Calculated properties

Crystal; Space group; System; experimental value; Method; Remark; Highest zone-center phonon [cm-1]
Co₆Sn₃TiZr₂; Immm; -; -; GGA-PBEsol; without LO-TO splitting; 246
ZrTiSi; I4/mmm; -; -; r²SCAN; without LO-TO splitting; 339
rutile vanadium(IV) oxide; P4₂/mnm; (110) plane strained biaxially by +0.75%; unstrained VO2 (low-temperature phase, P21/c): highest zone-centre phonon = 710 cm⁻¹ (infrared-active, E perpendicular to a_m, infrared spectroscopy); GGA-PBEsol; without LO-TO splitting; 683
MgCdZnO3; Cm; -; -; PET-OMAD-S (machine-learned potential); without LO-TO splitting; 533
PbSnTe₃Zn; Imm2; -; -; r²SCAN; without LO-TO splitting; 130
CdSiSr; P6₃/mmc; in the SrAgSi lattice; -; HSE; without LO-TO splitting; 328
cubic titanium disulphide; Fd3̄m; (110) plane strained biaxially by -0.75%; -; GGA-PBEsol; without LO-TO splitting; 383
HfNTi; P4/nmm; -; -; HSE; without LO-TO splitting; 528
CNVW₃; Imm2; +3% biaxial strain parallel to (010), zero out-of-plane strain; -; PET-MAD-S 1.6 (machine-learned potential); without LO-TO splitting; 673
CGaW₂; P6₃/mmc; under 3 GPa; -; HSE12; without LO-TO splitting; 676
Zr2NiAu; P4mm; -; -; SevenNet-0 (machine-learned potential); without LO-TO splitting; 180
HfSe₃SnTe; P3m1; -; -; rVV10; without LO-TO splitting; 232
BiFTe; P3m1; -; -; SevenNet-l3i5+D3(BJ) (machine-learned potential); without LO-TO splitting; 196
BeCu₂S₃SeSn; P1; -; -; PET-MAD-S 1.6 (machine-learned potential); without LO-TO splitting; 505
Ca2SrO3; P-3m1; -; -; r²SCAN; without LO-TO splitting; 504
Ru₃SiZn₂; Cmmm; in the Ru₃Al₂Si lattice; -; SevenNet-l3i5 (machine-learned potential); without LO-TO splitting; 314
At₆F₃LaSc₂; Cm; -; -; rVV10; without LO-TO splitting; 272
titanium(II) fluoride; R3m; -; -; HSE06+D3; without LO-TO splitting; 593
Rb2K3AgO2Te; Pmm2; +3% biaxial strain in the (100) plane, other dimensions held; -; GGA-PBEsol; without LO-TO splitting; 507
NiAs-type PtSn; P6₃/mmc; +1.5% biaxial strain parallel to (0001), zero out-of-plane strain; -; HSE; without LO-TO splitting; 188
GeO₄Ti; C2/m; -; -; r²SCAN; without LO-TO splitting; 824
Ba₃BeN₂S; P4/mmm; -; -; r²SCAN; without LO-TO splitting; 1147
α-diplatinum silicide; -; [110]–[001] shear strain: +3.6%; -; HSE; without LO-TO splitting; 352
AlIn₅P₄Sb₂; P3m1; -; -; GAM; without LO-TO splitting; 409